Within r2SCAN, Ga on the P site in gallium phosphide (minimum-energy configuration at every charge state) (remark: not checked against measurements) is found to have a minimum eigenvalue of the elastic dipole tensor P(q = -1), electron chemical potential at the VBM (positive for a defect that expands the host) of -0.3 eV, a P2 (principal elastic dipole components ordered P1 ≤ P2 ≤ P3, positive = expansive), q = -1, EF = E_VBM of 6.3 eV and a largest elastic dipole eigenvalue at charge -1, Fermi energy at the valence-band maximum (positive if the lattice expands) of 6.3 eV.

Within DD-r²SCAN, Ti on the Ge site in quartz-type germanium dioxide (minimum-energy configuration at every charge state) (remark: not checked against measurements) is found to have a P_min (q = 0), lowest principal value of the elastic dipole tensor Pij (P > 0 for expansion) of 1.3 eV, an intermediate principal elastic dipole component, charge 0 (sign convention: positive = expansive) of 2.4 eV and a largest eigenvalue of the defect force-dipole tensor at charge 0 (positive when the defect expands the lattice) of 3.9 eV.

Within HSE06, a H interstitial defect paired with Mg on the Si site in 4H-silicon carbide (minimum-energy configuration at every charge state) (remark: not checked against measurements) is found to have a P_min (q = 0), lowest principal value of the elastic dipole tensor Pij (P > 0 for expansion) of 9.8 eV, an intermediate principal elastic dipole component, charge 0 (sign convention: positive = expansive) of 14.1 eV and a largest eigenvalue of the defect force-dipole tensor at charge 0 (positive when the defect expands the lattice) of 18.8 eV.

Within HSE06, C on O's site next to Fe on Ga's site in β-Ga2O3 [C2/m] (in its lowest form at each charge) (remark: the supercell may bias an open shell's anisotropy; not checked against measurements) is found to have a minimum eigenvalue of the elastic dipole tensor P(q = +1), electron chemical potential at the VBM (positive for a defect that expands the host) of -4.8 eV, a P2 (principal elastic dipole components ordered P1 ≤ P2 ≤ P3, positive = expansive), q = +1, EF = E_VBM of 10.2 eV and a largest elastic dipole eigenvalue at charge +1, Fermi energy at the valence-band maximum (positive if the lattice expands) of 11.6 eV.

Within r2SCAN, Pt on the Al site in α-alumina (minimum-energy configuration at every charge state) (remark: not checked against measurements) is found to have a minimum eigenvalue of the elastic dipole tensor P(q = +1), electron chemical potential at the VBM (positive for a defect that expands the host) of 8.8 eV, a P2 (principal elastic dipole components ordered P1 ≤ P2 ≤ P3, positive = expansive), q = +1, EF = E_VBM of 8.8 eV and a largest elastic dipole eigenvalue at charge +1, Fermi energy at the valence-band maximum (positive if the lattice expands) of 15.7 eV.

Ca on Y's site next to interstitial H in cubic Y2O3 [Ia-3] (in its lowest form at each charge) was studied in HSE06 (remark: the supercell may bias an open shell's anisotropy; not checked against measurements), where its minimum eigenvalue of the elastic dipole tensor P(q = +1), electron chemical potential at the VBM (positive for a defect that expands the host) equals 3.8 eV, its P2 (principal elastic dipole components ordered P1 ≤ P2 ≤ P3, positive = expansive), q = +1, EF = E_VBM equals 4.1 eV and its largest elastic dipole eigenvalue at charge +1, Fermi energy at the valence-band maximum (positive if the lattice expands) equals 9.5 eV.

Within r2SCAN, a vacant O site paired with N on the O site in tetragonal zirconium silicate [#141] (at the energy minimum of the migration path) (remark: a rival form or path lies close; not checked against measurements) is found to have a minimum eigenvalue of the elastic dipole tensor P(q = -1), electron chemical potential at the VBM (positive for a defect that expands the host) of -3.1 eV, a P2 (principal elastic dipole components ordered P1 ≤ P2 ≤ P3, positive = expansive), q = -1, EF = E_VBM of 0.4 eV and a largest elastic dipole eigenvalue at charge -1, Fermi energy at the valence-band maximum (positive if the lattice expands) of 1.0 eV.

A vacant In site paired with Be on the In site in indium phosphide (at the energy minimum of the migration path) was studied in HSE06 (remark: the pair may not be bound; the same calculation in r2SCAN missed its lab check), where its minimum eigenvalue of the elastic dipole tensor P(q = -4), electron chemical potential at the VBM (positive for a defect that expands the host) equals -17.7 eV, its P2 (principal elastic dipole components ordered P1 ≤ P2 ≤ P3, positive = expansive), q = -4, EF = E_VBM equals -16.9 eV and its largest elastic dipole eigenvalue at charge -4, Fermi energy at the valence-band maximum (positive if the lattice expands) equals -15.4 eV.

O on the N site paired with B on the Si site in sinoite (disilicon dinitride oxide) (minimum-energy configuration at every charge state) was studied in HSE06 (remark: the pair may not be bound; not checked against measurements), where its minimum eigenvalue of the elastic dipole tensor P(q = -2), electron chemical potential at the VBM (positive for a defect that expands the host) equals -13.5 eV, its P2 (principal elastic dipole components ordered P1 ≤ P2 ≤ P3, positive = expansive), q = -2, EF = E_VBM equals 4.1 eV and its largest elastic dipole eigenvalue at charge -2, Fermi energy at the valence-band maximum (positive if the lattice expands) equals 13.1 eV.

Within r2SCAN, Sn on Si's site next to a vacancy of O in α-quartz SiO2 [P3221] (in its lowest form at each charge) (remark: the supercell may bias an open shell's anisotropy; not checked against measurements) is found to have a minimum eigenvalue of the elastic dipole tensor P(q = -1), electron chemical potential at the VBM (positive for a defect that expands the host) of -1.5 eV, a P2 (principal elastic dipole components ordered P1 ≤ P2 ≤ P3, positive = expansive), q = -1, EF = E_VBM of 3.2 eV and a largest elastic dipole eigenvalue at charge -1, Fermi energy at the valence-band maximum (positive if the lattice expands) of 6.7 eV.

Within HSE06, Sc on the Al site in rhombohedral perovskite lanthanum aluminate (minimum-energy configuration at every charge state) (remark: rough, as the host's stress is far from linear; the supercell may bias an open shell's anisotropy; not checked against measurements) is found to have a minimum eigenvalue of the elastic dipole tensor P(q = +1), electron chemical potential at the VBM (positive for a defect that expands the host) of 10.0 eV, a P2 (principal elastic dipole components ordered P1 ≤ P2 ≤ P3, positive = expansive), q = +1, EF = E_VBM of 19.6 eV and a largest elastic dipole eigenvalue at charge +1, Fermi energy at the valence-band maximum (positive if the lattice expands) of 20.2 eV.

W on the Ga site in gallium arsenide (minimum-energy configuration at every charge state) was studied in r2SCAN (remark: the spin is unsure), where its P_min (q = 0), lowest principal value of the elastic dipole tensor Pij (P > 0 for expansion) equals 1.1 eV, its intermediate principal elastic dipole component, charge 0 (sign convention: positive = expansive) equals 1.1 eV and its largest eigenvalue of the defect force-dipole tensor at charge 0 (positive when the defect expands the lattice) equals 2.4 eV.

Within r2SCAN, Ta on Hf's site next to interstitial N in monoclinic HfO2 [P21/c] (in its lowest form at each charge) (remark: the pair may not be bound; the supercell may bias an open shell's anisotropy; not checked against measurements) is found to have a minimum eigenvalue of the elastic dipole tensor P(q = +3), electron chemical potential at the VBM (positive for a defect that expands the host) of -3.3 eV, a P2 (principal elastic dipole components ordered P1 ≤ P2 ≤ P3, positive = expansive), q = +3, EF = E_VBM of 4.7 eV and a largest elastic dipole eigenvalue at charge +3, Fermi energy at the valence-band maximum (positive if the lattice expands) of 8.8 eV.

Within DD-r²SCAN, substitutional S paired with substitutional S in silicon (minimum-energy configuration at every charge state) is found to have a minimum eigenvalue of the elastic dipole tensor P(q = +2), electron chemical potential at the VBM (positive for a defect that expands the host) of -5.8 eV, a P2 (principal elastic dipole components ordered P1 ≤ P2 ≤ P3, positive = expansive), q = +2, EF = E_VBM of -5.8 eV and a largest elastic dipole eigenvalue at charge +2, Fermi energy at the valence-band maximum (positive if the lattice expands) of 13.7 eV.

Cl on the O site paired with Al on the Zr site in m-zirconia (minimum-energy configuration at every charge state) was studied in DD-r²SCAN (remark: the supercell may bias an open shell's anisotropy; unreliable, as a carrier is only weakly bound; not checked against measurements), where its minimum eigenvalue of the elastic dipole tensor P(q = -1), electron chemical potential at the VBM (positive for a defect that expands the host) equals -2.5 eV, its P2 (principal elastic dipole components ordered P1 ≤ P2 ≤ P3, positive = expansive), q = -1, EF = E_VBM equals 8.9 eV and its largest elastic dipole eigenvalue at charge -1, Fermi energy at the valence-band maximum (positive if the lattice expands) equals 15.2 eV.

Within DD-r²SCAN, a vacant N site paired with Be on the Al site in aluminum nitride (minimum-energy configuration at every charge state) (remark: not checked against measurements) is found to have a minimum eigenvalue of the elastic dipole tensor P(q = +1), electron chemical potential at the VBM (positive for a defect that expands the host) of -6.7 eV, a P2 (principal elastic dipole components ordered P1 ≤ P2 ≤ P3, positive = expansive), q = +1, EF = E_VBM of -1.9 eV and a largest elastic dipole eigenvalue at charge +1, Fermi energy at the valence-band maximum (positive if the lattice expands) of 3.4 eV.

Ti on the Hf site paired with N on the O site in zircon-type hafnium silicate (minimum-energy configuration at every charge state) was studied in r2SCAN (remark: not checked against measurements), where its minimum eigenvalue of the elastic dipole tensor P(q = -1), electron chemical potential at the VBM (positive for a defect that expands the host) equals -4.7 eV, its P2 (principal elastic dipole components ordered P1 ≤ P2 ≤ P3, positive = expansive), q = -1, EF = E_VBM equals -4.3 eV and its largest elastic dipole eigenvalue at charge -1, Fermi energy at the valence-band maximum (positive if the lattice expands) equals 0.8 eV.

As on the B site paired with As on the B site in cubic boron arsenide (minimum-energy configuration at every charge state) was studied in HSEsol (remark: not checked against measurements), where its minimum eigenvalue of the elastic dipole tensor P(q = +1), electron chemical potential at the VBM (positive for a defect that expands the host) equals 21.0 eV, its P2 (principal elastic dipole components ordered P1 ≤ P2 ≤ P3, positive = expansive), q = +1, EF = E_VBM equals 32.4 eV and its largest elastic dipole eigenvalue at charge +1, Fermi energy at the valence-band maximum (positive if the lattice expands) equals 38.1 eV.

Within HSE06, Ti on the Hf site paired with F on the O site in ordered Hf0.5Zr0.5O2 [#7] (ordered phase of the alloy, minimum-energy defect configuration at each q) (remark: the supercell may bias an open shell's anisotropy; not checked against measurements) is found to have a P_min (q = 0), lowest principal value of the elastic dipole tensor Pij (P > 0 for expansion) of -3.7 eV, an intermediate principal elastic dipole component, charge 0 (sign convention: positive = expansive) of -1.1 eV and a largest eigenvalue of the defect force-dipole tensor at charge 0 (positive when the defect expands the lattice) of 0.5 eV.

Within DD-r²SCAN, Mg on the Ga site paired with F on the N site in gallium nitride (minimum-energy configuration at every charge state) (remark: not checked against measurements) is found to have a minimum eigenvalue of the elastic dipole tensor P(q = -1), electron chemical potential at the VBM (positive for a defect that expands the host) of 0.9 eV, a P2 (principal elastic dipole components ordered P1 ≤ P2 ≤ P3, positive = expansive), q = -1, EF = E_VBM of 9.7 eV and a largest elastic dipole eigenvalue at charge -1, Fermi energy at the valence-band maximum (positive if the lattice expands) of 16.7 eV.

Si on the B site paired with C on the N site in c-boron nitride (minimum-energy configuration at every charge state) was studied in DD-r²SCAN (remark: not checked against measurements), where its P_min (q = 0), lowest principal value of the elastic dipole tensor Pij (P > 0 for expansion) equals 21.4 eV, its intermediate principal elastic dipole component, charge 0 (sign convention: positive = expansive) equals 21.4 eV and its largest eigenvalue of the defect force-dipole tensor at charge 0 (positive when the defect expands the lattice) equals 22.0 eV.

Sn on the Zn site paired with Ag on the Zn site in zinc oxide (minimum-energy configuration at every charge state) was studied in DD-r²SCAN (remark: not checked against measurements), where its minimum eigenvalue of the elastic dipole tensor P(q = +1), electron chemical potential at the VBM (positive for a defect that expands the host) equals 12.0 eV, its P2 (principal elastic dipole components ordered P1 ≤ P2 ≤ P3, positive = expansive), q = +1, EF = E_VBM equals 19.8 eV and its largest elastic dipole eigenvalue at charge +1, Fermi energy at the valence-band maximum (positive if the lattice expands) equals 20.7 eV.

Within r2SCAN, substitutional Hg in germanium (minimum-energy configuration at every charge state) (remark: the spin is unsure) is found to have a P_min (q = 0), lowest principal value of the elastic dipole tensor Pij (P > 0 for expansion) of 2.0 eV, an intermediate principal elastic dipole component, charge 0 (sign convention: positive = expansive) of 2.0 eV and a largest eigenvalue of the defect force-dipole tensor at charge 0 (positive when the defect expands the lattice) of 9.8 eV.

Within DD-r²SCAN, F on O's site next to Zr on Sc's site in cubic Sc2O3 [Ia-3] (in its lowest form at each charge) (remark: the supercell may bias an open shell's anisotropy; not checked against measurements) is found to have a minimum eigenvalue of the elastic dipole tensor P(q = +1), electron chemical potential at the VBM (positive for a defect that expands the host) of 4.8 eV, a P2 (principal elastic dipole components ordered P1 ≤ P2 ≤ P3, positive = expansive), q = +1, EF = E_VBM of 5.5 eV and a largest elastic dipole eigenvalue at charge +1, Fermi energy at the valence-band maximum (positive if the lattice expands) of 7.6 eV.